{"compound": "amorphous SiO2 with 4.1 OH per nm²", "system": "Si atom (in C3H9O3Si; bonded to 3 O, and to O of the surface) of the adsorbed product of the step O-H* + SiPh(OMe)3 → O-Si(OMe)3* + C6H6, coverage 0.69 per nm²", "method": "HSE06 ΔSCF on r2SCAN+rVV10 geometries", "remark": "its lab check passed, but had no case like this; one small patch, and a learned potential made the glass; the surface is metastable, as it has a lower form; the product may have lower forms", "Si 2p3/2 core ionization energy (relative to the vacuum level of the surface with no adsorbate, calibrated using one experimental peak) [eV]": 108.30, "binding energy offset of the silicon 2p3/2 photoemission peak from the substrate's own peak [eV]": -0.61}
{"compound": "Si(100)-(2×1) with two H atoms per dimer, one at each end", "system": "surface Si atom (bonded to 3 Si, and to B of the adsorbate; level with the adsorbate-free surface's top heavy atom) beside the adsorbed product of the step Si-H* + BCl3 → Si-BCl2* + HCl, at a coverage of 0.85/nm²", "method": "r2SCAN ΔSCF on r2SCAN+rVV10 geometries", "remark": "its lab check passed, but had no case like this; the product may have lower forms", "Si 2p3/2 core ionization energy (relative to the vacuum level of the surface with no adsorbate, calibrated using one experimental peak) [eV]": 103.91, "binding energy offset of the silicon 2p3/2 photoemission peak from the substrate's own peak [eV]": 0.06, "initial-state component of the Si 2p3/2 binding energy shift with respect to the substrate line [eV]": -0.13, "relaxation contribution to the Si 2p3/2 chemical shift with respect to the substrate peak [eV]": 0.19}